monoclinic C3 Cr2 Lu2 (space group C2/m), ε_biax = +1.6% in the (100) plane by PBEsol => strain energy per atom 4.512 meV/atom, mean in-plane normal stress in the tension-positive convention 3.574 GPa
γ-tungstia, ε_biax = +1% in the (010) plane by PBEsol => strain energy per atom 1.429 meV/atom, mean in-plane normal stress in the tension-positive convention 1.612 GPa
Sr2Ta2O7 (space group Cmc21), +1.5% uniaxial strain along [010], other dimensions held by PBEsol => strain energy per atom 1.431 meV/atom, uniaxial stress (tension positive) 2.708 GPa
tetragonal Pt4 Rh5 (space group I4/mmm), uniaxial ε_[110] = +1.5%, ε_⊥ = 0 by r2SCAN (remark: doubtful) => strain energy per atom 3.898 meV/atom
rhombohedral Sr4 Te3 (space group R-3m), -2.4% [1-100] uniaxial strain by GAM => strain energy per atom 2.930 meV/atom, uniaxial stress (tension positive) -0.798 GPa
monoclinic B1 N2 Sc1 (space group C2/m), -2% [100] uniaxial strain by r2SCAN => strain energy per atom 4.339 meV/atom, uniaxial stress (tension positive) -7.423 GPa
rhombohedral potassium metaniobate (space group R3m), ε_biax = -2% in the (10-10) plane by PET-OMat-S (machine-learned potential) => strain energy per atom 4.157 meV/atom, mean in-plane normal stress in the tension-positive convention -3.439 GPa
tetragonal Ag1 In1 Sr6 (space group I4/mmm), uniaxial ε_[110] = +1.5%, ε_⊥ = 0 by MACE-MPA-0 (machine-learned potential) => strain energy per atom 0.948 meV/atom, uniaxial stress (tension positive) 0.457 GPa